| Crystal | System | Method | Vacuum-aligned lowest empty level of the slab after reaction and purge of any gaseous product [eV] |
|---|---|---|---|
| α-cristobalite SiO2(101) at a hydroxyl coverage of 4.9 nm⁻² (one OH per silanol Si) | reaction O-SiH2(NMe2)* + H2O → O-SiH2(OH)* + HNMe2 (co-reactant's ligand exchange; following O-H* + SiH2(NMe2)2 → O-SiH2(NMe2)* + HNMe2; the grafted Si is bonded to one O of the surface), A_cell = 1.63 nm² | HSE06-D3(BJ)//r2SCAN+rVV10 | -1.25 |